Calculated properties

LAK on r²SCAN geometries gives an O atom (bonded to 1 In, 1 Ga and 2 Zn; 3.55 Å from the defect) at an O vacancy holding one H (charge +1; as H on metal; the missing O was bonded to 1 In, 1 Ga and 2 Zn; nearest metals Ga at 1.9 Å, Zn at 2.4 Å, Zn at 2.5 Å, In at 2.8 Å and Ga at 3.3 Å) in amorphous InGaZnO4 (cooled at 270 K/ps) (remark: such values missed their lab check; a learned potential made the glass) a ¹⁷O quadrupole coupling constant (C_Q) of -1.63 MHz. LAK on r²SCAN geometries predicts that an O atom (neighbours Zn at 1.85 Å (which has 4 O), Zn at 1.86 Å (4 O), In at 2.02 Å (6 O); 3.45 Å from the defect) at an O vacancy (charge +2; the missing O was bonded to 4 Zn; nearest metals Zn at 2.4 Å, Zn at 2.5 Å, Zn at 2.6 Å, Zn at 2.6 Å and Zn at 3.3 Å) in amorphous In-Zn oxide (In:Zn = 1:3) (remark: such values missed their lab check; a learned potential made the glass; includes a lasting rearrangement of the glass) has a ¹⁷O quadrupole coupling constant (C_Q) of 4.58 MHz and a ηQ of 0.43.